tetragonal WO3 (P4/ncc), -0.75% uniaxial strain along [001] | DFT (PBEsol) | absorption edge at α = 10 μm⁻¹ 1.915 eV | 589 nm refractive index 3.188 | 193 nm refractive index 1.139 | extinction coefficient k at 193 nm 0.981 [experiment: unstrained WO3 (P21/c): refractive index 2.3]
Cd3SnSe3Te (Amm2) | DFT (r2SCAN) | crystal density 6.743 g/cc | average nearest-neighbour interatomic distance 2.876 Å | unit cell dimension a 4.171 Å | b-axis length 11.67 Å | lattice parameter c 8.304 Å | average distance from the Cd site to its 6 nearest neighbors 2.918 Å
CdAgF3 (Pm-3m) | DFT (PBEsol) (remark: doubtful) | hole conductivity effective mass (directional harmonic mean) 0.932 m₀
AgAu2La8 (C2/m) | PET-MAD-S 1.6 (machine-learned potential) (remark: without LO-TO splitting) | highest Γ-point phonon frequency 119 cm⁻¹
SnGeP2 (I-42d) | r2SCAN-L | calculated band gap 0.0 eV
Pd3PtP (C2/m), (001) in-plane biaxial strain of -1% | DFT (r2SCAN) | density of electronic states g(E) within roughly 0.2 eV on either side of the Fermi level 0.400 states/eV per atom | total energy per atom referenced to zero strain 3.238 meV/atom | mean in-plane stress σ∥ (positive = tensile) -3.616 GPa
Al4InPSb4 (I-4) | SCAN+rVV10 | volume 28 Å^3/atom
GeGaSbSe (P3m1) | DFT (LDA) (remark: doubtful: the gap is so narrow that the bands may be crossed or inverted) | calculated min. direct gap 0.466 eV
C10H8N2S (P-1), at a pressure of 1.5 GPa | HSE06+D3(BJ) (remark: without LO-TO splitting) | highest Γ-point phonon frequency 3265 cm⁻¹
Sr2CaPBi (P4/mmm), at a pressure of 1.5 GPa | hybrid DFT (HSE06) | dilatation ΔV/V -3.883 %
Ba2NiF6 (P-3m1) | WC | magnetic moment 0.2 μ_B/atom
CdKRbO2 (I4mm), (001) in-plane biaxial strain of -3% | DFT (PBEsol) | volume 22 Å^3/atom
HgBe2SSe2 (Cmc21) | DFT (PBEsol) | Debye temperature (elastic) 311.2 K
Sc4Sb2PSe (P4/mmm), cell parameters taken from Sc4As2PSe | DFT (r2SCAN) | density of electronic states g(E) within roughly 0.2 eV on either side of the Fermi level 0.232 states/eV per atom | G_VRH 65.40 GPa | E_VRH 167.7 GPa | elastic constant C11 299.8 GPa | elastic constant C12 40.93 GPa | elastic constant C13 42.35 GPa
ZrFeNi6 (P4/mmm) | DFT (r2SCAN) | density of electronic states g(E) within roughly 0.2 eV on either side of the Fermi level 0.543 states/eV per atom | near-EF spin polarization -59.76 % | G_VRH 87.86 GPa | E_VRH 229.2 GPa | elastic constant C11 322.3 GPa | elastic constant C12 105.3 GPa
Bi2Sb2Te3S3 (Pm) | r2SCAN+rVV10 (remark: doubtful: the gap is so narrow that the bands may be inverted) | average electron effective mass 0.16 m₀